Simulation summary

When the aqueous-phase Ge–Ge cleavage reaction of GeH2(OH)-GeH3 (a cluster model for Ge) with F⁻ (3 further explicit waters, etchant at 1 mol/L, associative path) is calculated with PBE0-D3(BJ)/SMD//B3LYP-D4 (remark: this method missed its lab check), the reactant-complex free energy at 25 °C, referenced to the free reactants is 27.1 kJ mol⁻¹, the Gibbs free energy of the first intermediate (adduct) relative to the separated reactants at 25 °C is 52.7 kJ mol⁻¹, the Gibbs free energy ΔG at 25 °C of the second transition state, in which the Ge–Ge bond breaks, referenced to infinitely separated reactants is 116.7 kJ mol⁻¹, the Gibbs energy of the 2nd intermediate with respect to the infinitely separated reactants at 25 °C (bond ruptured, new group attached to the centre) is 110.5 kJ mol⁻¹, the Gibbs free energy change ΔG from the free reactants to the 3rd intermediate (bond broken, central atom bearing a new group) at 25 °C is 116.3 kJ mol⁻¹ and the ΔG(TS4) vs. separated reactants (H transfer, 25 °C) is 127.7 kJ mol⁻¹.
When the Si-C bond-breaking step in the aqueous etch of Si(OH)3-CH3 (low-k organosilicate glass cluster model) by two HF (3 further explicit waters, etchant at 1 mol/L, its parts already together, associative path) is calculated with ωB97M-V/SMD//B3LYP-D4 (remark: this method missed its lab check), the reactant-complex free energy at 25 °C, referenced to the free reactants is 23.2 kJ mol⁻¹, the activation free energy from the separated reactants to the first transition state (Si–F bond formation) at 25 °C is 68.1 kJ mol⁻¹, the Gibbs free energy of the intermediate (adduct) relative to the separated reactants at 25 °C is 61.3 kJ mol⁻¹, the Gibbs free energy of TS2 (Si–C bond cleavage with 2 H transfers) relative to the separated reactants at 25 °C is 167.6 kJ mol⁻¹ and the Gibbs free energy of the product complex relative to the separated reactants at 25 °C is -88.7 kJ mol⁻¹.
When Si–Si bond cleavage in the silicon cluster model Si(OH)3-SiH3 by aqueous HO2⁻ with the O–O bond left intact (3 further explicit waters, etchant at 1 mol/L, associative path) is calculated with PBE0-D3(BJ)/SMD//B3LYP-D4 (remark: this method missed its lab check), the reactant-complex free energy at 25 °C, referenced to the free reactants is -21.2 kJ mol⁻¹, the activation free energy from the separated reactants to the first transition state (Si–O bond formation) at 25 °C is 18.1 kJ mol⁻¹, the Gibbs free energy of the first intermediate (adduct) relative to the separated reactants at 25 °C is 4.0 kJ mol⁻¹, the Gibbs free energy ΔG at 25 °C of the second transition state, in which the Si–Si bond breaks, referenced to infinitely separated reactants is 33.0 kJ mol⁻¹, the Gibbs energy of the 2nd intermediate with respect to the infinitely separated reactants at 25 °C (bond ruptured, new group attached to the centre) is -2.3 kJ mol⁻¹ and the relative Gibbs energy of the third transition state (hydrogen transfer, 25 °C, separated reactants = 0) is 1.1 kJ mol⁻¹.
When the aqueous oxidation of the Si-Ge bond of SiH2(GeH3)-GeH3 (a cluster model of SiGe) by peracetic acid with HF (3 further explicit waters, etchant at 1 mol/L, its parts already together, one-step oxidation) is calculated with PBE0-D3(BJ)/SMD//B3LYP-D4 (remark: this method missed its lab check), the reactant-complex free energy at 25 °C, referenced to the free reactants is 19.4 kJ mol⁻¹, the Gibbs energy of the transition state relative to the separated reactants (Si-O forms, Ge-O forms, Si-Ge breaks, O-O breaks and 2 H transfers, 25 °C) is 106.4 kJ/mol and the Gibbs free energy of the product complex relative to the separated reactants at 25 °C is -388.8 kJ mol⁻¹.
We ran PBE0-D3(BJ)/SMD//B3LYP-D4 on the aqueous cleavage of the Si-N bond of Si(NHSiH3)3-NH2 (a cluster model of silicon nitride) by water (helped by acetic acid) (3 further explicit waters, etchant at 1 mol/L, associative path) (remark: this method missed its lab check) and found that its reactant-complex free energy at 25 °C, referenced to the free reactants is -12.0 kJ mol⁻¹, its activation free energy from the separated reactants to the first transition state (Si–O bond formation) at 25 °C is 39.5 kJ mol⁻¹, its Gibbs free energy of the first intermediate (adduct) relative to the separated reactants at 25 °C is 16.9 kJ mol⁻¹, its G(INT2, adduct) − G(separated reactants) at 25 °C is 12.3 kJ mol⁻¹ and its Gibbs free energy of the product complex relative to the separated reactants at 25 °C is -59.6 kJ mol⁻¹.
We ran PBE0-D3(BJ)/SMD//B3LYP-D4 on the aqueous cleavage of the Zn-O bond of Zn(OH)(H2O)2-OZn(OH)(H2O)2 (a cluster model of an oxide of In, Ga, Zn or Sn, such as IGZO or ITO) by oxalic acid (3 further explicit waters, etchant at 1 mol/L, a path on which the metal first binds the new group) (remark: this method missed its lab check; includes the metal's uptake of water; the metal may hold too few waters; forms with a further bridge, which can be much lower, were left out) and found that its reactant-complex free energy at 25 °C, referenced to the free reactants is -86.5 kJ mol⁻¹, its activation free energy from the separated reactants to the first transition state (Zn–O bond formation) at 25 °C is -68.8 kJ mol⁻¹, its relative Gibbs energy of intermediate 1 (bond intact, new group other than H2O on the metal center, 25 °C, separated reactants = 0) is -87.2 kJ mol⁻¹, its ΔG of TS2 vs. separated reactants (Zn–O formation, 25 °C) is -75.4 kJ mol⁻¹, its ΔG of the second intermediate vs. separated reactants (bond intact, new ligand other than H2O on the metal, 25 °C) is -97.4 kJ mol⁻¹ and its ΔG‡ for Zn-O bond cleavage via TS3 measured from the separated reactants at 25 °C is -77.2 kJ mol⁻¹.
When the aqueous cleavage of the Hf-O bond of Hf(OH)3-OY(OH)2(H2O) (a cluster model of doped or mixed HfO2) by acid hydrolysis with H3O⁺ (3 further explicit waters, etchant at 1 mol/L, hydrolysis) is calculated with r2SCAN-D4/SMD//B3LYP-D4 (remark: this method missed its lab check; includes the metal's uptake of water; the metal may hold too few waters; forms with a further bridge, which can be much lower, were left out), the reactant-complex free energy at 25 °C, referenced to the free reactants is -132.8 kJ mol⁻¹ and the Gibbs energy of the transition state relative to the separated reactants (Hf-O breaks and H transfer, 25 °C) is -99.3 kJ/mol.
We ran LC-ωPBE-D3(BJ)/SMD//B3LYP-D4 on the aqueous cleavage of the Si-O bond of Si-OH at a corner of the cage Si4O6, whose other corners bear H (a cluster model of SiO2) by HF2⁻ (3 further explicit waters, etchant at 1 mol/L, associative path) (remark: this method missed its lab check) and found that its reactant-complex free energy at 25 °C, referenced to the free reactants is 18.6 kJ mol⁻¹, its Gibbs free energy difference ΔG at 25 °C of transition state 1 (Si-F formation accompanied by H transfer) with respect to the sum of the isolated reactants is 41.3 kJ mol⁻¹, its Gibbs free energy of the first intermediate (adduct) relative to the separated reactants at 25 °C is 10.4 kJ mol⁻¹, its ΔG(TS2, Si–O formation + H transfer) vs. separated reactants at 25 °C is 26.6 kJ mol⁻¹, its G(INT2, adduct) − G(separated reactants) at 25 °C is 8.5 kJ mol⁻¹ and its Gibbs energy of the third activated complex (breaking of the Si-O bond and transfer of H) minus that of the separated reactants at 25 °C is 26.9 kJ mol⁻¹.
When the aqueous cleavage of the Si-H bond of Si(OSiH3)3-H (a cluster model of silicon's native oxide) by HF2⁻ (3 further explicit waters, etchant at 1 mol/L, associative path) is calculated with ωB97M-V/SMD//B3LYP-D4 (remark: this method missed its lab check), the reactant-complex free energy at 25 °C, referenced to the free reactants is 37.2 kJ mol⁻¹, the Gibbs energy of the first transition state relative to the separated reactants (Si-F forms and Si-O forms, 25 °C) is 77.9 kJ/mol, the Gibbs free energy of the first intermediate (adduct) relative to the separated reactants at 25 °C is 67.2 kJ mol⁻¹, the G(INT2, adduct) − G(separated reactants) at 25 °C is 35.1 kJ mol⁻¹, the Gibbs energy of the third transition state relative to the separated reactants (Si-H breaks and H transfer, 25 °C) is 78.2 kJ/mol and the Gibbs free energy of the product complex relative to the separated reactants at 25 °C is -85.6 kJ mol⁻¹.
When the aqueous cleavage of the Si-N bond of Si(NH2)3-NH2 (a cluster model of silicon nitride) by water (helped by F⁻) (3 further explicit waters, etchant at 1 mol/L, associative path) is calculated with PBE0-D3(BJ)/SMD//B3LYP-D4 (remark: this method missed its lab check), the reactant-complex free energy at 25 °C, referenced to the free reactants is 15.3 kJ mol⁻¹, the activation free energy from the separated reactants to the first transition state (Si–O bond formation) at 25 °C is 88.3 kJ mol⁻¹, the Gibbs free energy of the intermediate (adduct) relative to the separated reactants at 25 °C is 8.2 kJ mol⁻¹, the Gibbs free energy of TS2 (Si–N bond cleavage) relative to the separated reactants at 25 °C is 22.1 kJ mol⁻¹ and the Gibbs free energy of the product complex relative to the separated reactants at 25 °C is -29.8 kJ mol⁻¹.
We ran r2SCAN-D4/SMD//B3LYP-D4 on the Si(OH)F-Si + HF reaction in water (Si–Si cleavage, (100)-like edge of the H-capped Si10 cage) (3 further explicit waters, etchant at 1 mol/L, associative path) (remark: this method missed its lab check) and found that its reactant-complex free energy at 25 °C, referenced to the free reactants is 12.0 kJ mol⁻¹, its ΔG_TS1 vs. isolated reactants (Si–F bond making plus 2 H transfers, T = 25 °C) is 35.8 kJ mol⁻¹, its Gibbs free energy of the first intermediate (adduct) relative to the separated reactants at 25 °C is 21.9 kJ mol⁻¹, its Gibbs free energy ΔG at 25 °C of the second transition state, in which the Si–Si bond breaks, referenced to infinitely separated reactants is 53.0 kJ mol⁻¹, its Gibbs energy of the 2nd intermediate with respect to the infinitely separated reactants at 25 °C (bond ruptured, new group attached to the centre) is 37.3 kJ mol⁻¹ and its Gibbs free energy of the product complex relative to the separated reactants at 25 °C is -78.9 kJ mol⁻¹.
We ran ωB97M-V/SMD//B3LYP-D4 on Si–Si bond oxidation by H2O2 in water (SiH2(OH)-Si(SiH3)2GeH3 cluster model of SiGe) (3 further explicit waters, etchant at 1 mol/L, multistep oxidation) (remark: this method missed its lab check) and found that its reactant-complex free energy at 25 °C, referenced to the free reactants is 21.8 kJ mol⁻¹, its Gibbs free energy of the first intermediate (adduct) relative to the separated reactants at 25 °C is 76.7 kJ mol⁻¹, its G(INT2, adduct) − G(separated reactants) at 25 °C is 43.5 kJ mol⁻¹, its Gibbs energy of the third transition state relative to the separated reactants (Si-O forms, Si-Si breaks, O-O breaks and H transfer, 25 °C) is 85.6 kJ/mol and its Gibbs free energy of the product complex relative to the separated reactants at 25 °C is -480.2 kJ mol⁻¹.